Simulation summary

When SrCa2(TeO3)3 (P21) is calculated with DFT (r2SCAN) (remark: signs depend on the cell's orientation), the Pockels coefficient (r32) is -3.00 pm/V, the Pockels coefficient (r22) is -1.70 pm/V, the Pockels coefficient (r43) is -1.59 pm/V, the Pockels coefficient (r63) is 1.09 pm/V, the Pockels coefficient (r52) is 0.67 pm/V and the Pockels coefficient (r61) is -0.61 pm/V.
When MgHgCd2Se4 (I-42m) is calculated with r2SCAN and r2SCAN+rVV10 (remark: signs depend on the cell's orientation), the Pockels coefficient (r63) is -7.22 pm/V and the Pockels coefficient (r41) is -5.29 pm/V.
When AlPO4 (P21) is calculated with DFT (r2SCAN) (remark: signs depend on the cell's orientation), the Pockels coefficient (r22) is -0.08 pm/V and the Pockels coefficient (r32) is 0.00 pm/V.
We ran DFT (r2SCAN) on RbBe2(BO3)F2 (R32) (remark: signs depend on the cell's orientation) and found that its Pockels coefficient (r11) is -0.47 pm/V and its Pockels coefficient (r41) is 0.09 pm/V.
We ran DFT (r2SCAN) on Be2SnSiP4 (I-4) (remark: signs depend on the cell's orientation) and found that its Pockels coefficient (r63) is -1.23 pm/V, its Pockels coefficient (r41) is -0.93 pm/V, its Pockels coefficient (r51) is 0.22 pm/V and its Pockels coefficient (r13) is 0.12 pm/V.
We ran r2SCAN and r2SCAN+rVV10 on C4H12BKO12Sr (P1) (remark: signs depend on the cell's orientation) and found that its Pockels coefficient (r42) is -0.08 pm/V, its Pockels coefficient (r61) is -0.07 pm/V, its Pockels coefficient (r62) is -0.06 pm/V, its Pockels coefficient (r31) is -0.05 pm/V, its Pockels coefficient (r11) is 0.04 pm/V and its Pockels coefficient (r63) is 0.03 pm/V.
We ran DFT (r2SCAN) on As2Te2O9 (Cc) (remark: signs depend on the cell's orientation) and found that its Pockels coefficient (r11) is -0.72 pm/V, its Pockels coefficient (r13) is 0.50 pm/V, its Pockels coefficient (r51) is -0.49 pm/V and its Pockels coefficient (r42) is -0.07 pm/V.
We ran DFT (r2SCAN) on YCuSc4S8 (R3m) (remark: signs depend on the cell's orientation) and found that its Pockels coefficient (r33) is -4.48 pm/V, its Pockels coefficient (r51) is 1.91 pm/V, its Pockels coefficient (r22) is -1.63 pm/V and its Pockels coefficient (r13) is 1.27 pm/V.
When Cu2Ga2SeS3 (C2) is calculated with DFT (r2SCAN) (remark: signs depend on the cell's orientation), the Pockels coefficient (r43) is -1.97 pm/V, the Pockels coefficient (r32) is -1.94 pm/V, the Pockels coefficient (r63) is -1.54 pm/V, the Pockels coefficient (r52) is -1.50 pm/V, the Pockels coefficient (r41) is -1.43 pm/V and the Pockels coefficient (r12) is 1.41 pm/V.
We ran r2SCAN and r2SCAN+rVV10 on ZnGaAlTeSe3 (P1) (remark: signs depend on the cell's orientation) and found that its Pockels coefficient (r63) is -3.13 pm/V, its Pockels coefficient (r41) is -3.04 pm/V, its Pockels coefficient (r52) is -3.02 pm/V, its Pockels coefficient (r11) is -0.86 pm/V, its Pockels coefficient (r23) is -0.82 pm/V and its Pockels coefficient (r53) is -0.61 pm/V.
When ZnS (P63mc) is calculated with DFT (r2SCAN) (remark: signs depend on the cell's orientation), the Pockels coefficient (r33) is -2.08 pm/V, the Pockels coefficient (r51) is 1.02 pm/V and the Pockels coefficient (r13) is 1.02 pm/V.
When MgCdTeSe (Cc) is calculated with r2SCAN and r2SCAN+rVV10 (remark: signs depend on the cell's orientation), the Pockels coefficient (r23) is 3.13 pm/V, the Pockels coefficient (r13) is -3.07 pm/V, the Pockels coefficient (r42) is 2.85 pm/V, the Pockels coefficient (r51) is -2.79 pm/V, the Pockels coefficient (r53) is 0.34 pm/V and the Pockels coefficient (r11) is -0.33 pm/V.
When Sm3CuSnS7 (P63) is calculated with DFT (r2SCAN) (remark: signs depend on the cell's orientation), the Pockels coefficient (r33) is 1.81 pm/V, the Pockels coefficient (r13) is -0.73 pm/V, the Pockels coefficient (r51) is -0.65 pm/V and the Pockels coefficient (r41) is -0.08 pm/V.
We ran r2SCAN and r2SCAN+rVV10 on SrBr2·6H2O (P321) (remark: signs depend on the cell's orientation) and found that its Pockels coefficient (r11) is -0.79 pm/V and its Pockels coefficient (r41) is -0.64 pm/V.
When Nb2FePdSn2 (I-42d) is calculated with DFT (r2SCAN) (remark: signs depend on the cell's orientation), the Pockels coefficient (r63) is 2.99 pm/V and the Pockels coefficient (r41) is 2.47 pm/V.
When Zr2RuPdSb2 (I-42d) is calculated with DFT (r2SCAN) (remark: signs depend on the cell's orientation), the Pockels coefficient (r63) is 0.90 pm/V and the Pockels coefficient (r41) is 0.49 pm/V.
When ordered SnTe0.25S0.75 (Pm) is calculated with r2SCAN and r2SCAN+rVV10 (remark: signs depend on the cell's orientation), the Pockels coefficient (r53) is 1.32 pm/V, the Pockels coefficient (r31) is -0.40 pm/V, the Pockels coefficient (r51) is -0.30 pm/V and the Pockels coefficient (r42) is -0.12 pm/V.
When LiScP2O7 (P21) is calculated with DFT (r2SCAN) (remark: signs depend on the cell's orientation), the Pockels coefficient (r22) is 1.86 pm/V, the Pockels coefficient (r32) is 1.18 pm/V, the Pockels coefficient (r43) is 0.75 pm/V, the Pockels coefficient (r61) is -0.73 pm/V, the Pockels coefficient (r63) is -0.54 pm/V and the Pockels coefficient (r52) is -0.40 pm/V.
When ordered Hg0.25Cd0.75Te (P-4m2) is calculated with r2SCAN and r2SCAN+rVV10 (remark: signs depend on the cell's orientation), the Pockels coefficient (r51) is 9.23 pm/V and the Pockels coefficient (r13) is 8.18 pm/V.
We ran r2SCAN and r2SCAN+rVV10 on Sr2ZnSbP (Cmc21) (remark: signs depend on the cell's orientation) and found that its Pockels coefficient (r51) is -1.24 pm/V, its Pockels coefficient (r42) is 0.86 pm/V, its Pockels coefficient (r13) is -0.73 pm/V, its Pockels coefficient (r33) is 0.31 pm/V and its Pockels coefficient (r23) is 0.18 pm/V.
When CrN2 (P-6m2) is calculated with DFT (r2SCAN) (remark: signs depend on the cell's orientation), the Pockels coefficient (r22) is 0.57 pm/V.
We ran DFT (r2SCAN) on PtSi3As2 (P1) (remark: signs depend on the cell's orientation) and found that its Pockels coefficient (r42) is -0.29 pm/V, its Pockels coefficient (r33) is 0.27 pm/V, its Pockels coefficient (r31) is 0.14 pm/V, its Pockels coefficient (r53) is 0.13 pm/V, its Pockels coefficient (r13) is -0.09 pm/V and its Pockels coefficient (r51) is -0.02 pm/V.
When ordered Mg0.2Cd0.8S (R3m) is calculated with r2SCAN and r2SCAN+rVV10 (remark: signs depend on the cell's orientation), the Pockels coefficient (r33) is 2.48 pm/V, the Pockels coefficient (r22) is -2.23 pm/V, the Pockels coefficient (r13) is -1.53 pm/V and the Pockels coefficient (r51) is -1.52 pm/V.
When La5InS8 (I-4) is calculated with DFT (r2SCAN) (remark: signs depend on the cell's orientation), the Pockels coefficient (r63) is -0.84 pm/V, the Pockels coefficient (r51) is -0.66 pm/V, the Pockels coefficient (r41) is -0.32 pm/V and the Pockels coefficient (r13) is 0.04 pm/V.